According to r2SCAN, Mn$_{3}$LuB$_{2}$ (P6/mmm, no. 191) has a formation energy of -0.35 eV per atom. At the r2SCAN+rVV10 level, 1T-NiTe2 (P-3m1) shows a formation energy of -0.25 eV per atom. Experimentally, it has a formation enthalpy of -21 kcal/mol, or -0.304 eV/atom (298 K). According to r2SCAN+rVV10, Cu$_{2}$BaP$_{2}$ (I4/mmm, no. 139) has a formation energy of -0.65 eV per atom. According to r2SCAN+rVV10, SCl$_{2}$Br$_{2}$ (Pmmn, no. 59) has a formation energy of -0.15 eV per atom. At the r2SCAN level, V$_{2}$ZrH$_{3}$ (R-3, no. 148) shows a formation energy of -0.35 eV per atom. According to r2SCAN, In$_{2}$Li (I4/mmm, no. 139) has a formation energy of -0.23 eV per atom. According to r2SCAN, Cd$_{4}$N$_{2}$Te (R3, no. 146) has a formation energy of 0.21 eV per atom. At the r2SCAN+rVV10 level, KBaAs (P63/mmc) shows a formation energy of -1.01 eV per atom. At the optB86b-vdW level, SnI$_{2}$ (Pmmn, no. 59) shows a formation energy of -0.48 eV per atom. In the lab, SnI2 (C2/m) shows a formation enthalpy of -143.5 kJ/mol, or -0.4958 eV/atom (298 K). According to r2SCAN, K3Sc2V3O12 (C2/c) has a formation energy of -2.89 eV per atom. At the r2SCAN+rVV10 level, CsMgSb (P-6m2) shows a formation energy of -0.62 eV per atom. At the r2SCAN+rVV10 level, MnCsP (P4/nmm, no. 129) shows a formation energy of -0.69 eV per atom. At the r2SCAN+rVV10 level, PdRaO$_{2}$ (Cmcm, no. 63) shows a formation energy of -1.76 eV per atom. At the HSE06 level, TiTe$_{3}$O$_{8}$ (Ia-3, no. 206) (non-spin-polarized) shows a formation energy of -1.52 eV per atom. At the PBE level, LiTlSnTe2 (P4/nmm) shows a formation energy of -0.48 eV per atom. At the r2SCAN level, α-SnSe (Pnma, no. 62) shows a formation energy of -0.46 eV per atom. When SnSe (Pnma) is measured, the formation enthalpy is -94.1 kJ/mol (298 K).